First-principles data

Calculations on acetic acid adsorbed on bare rutile SnO2(110) (coverage 0.78 × 10¹⁴ cm⁻², molecular state) with r2SCAN+rVV10 (remark: at best metastable, as a reacted form is lower in r2SCAN+rVV10) yield a shortest adsorbate–surface O–Sn distance of 2.15 Å, a shortest hydrogen bond (O-H···O), adsorbate H to acceptor of 2.04 Å, a maximum change in C–O bond length upon adsorption of -0.052 Å, a maximum change in O–H bond length upon adsorption of 0.018 Å and a largest C-C bond length change, adsorbed minus free molecule of -0.014 Å.